1. monoclinic AlGaInS6Sc (space group Cm, monoclinic): revPBE (remark: doubtful: it includes the strain energy of another functional's geometry) energy of mixing from In2GaAlS6 and Sc2GaAlS6 in the Cm structure -16.41 meV/atom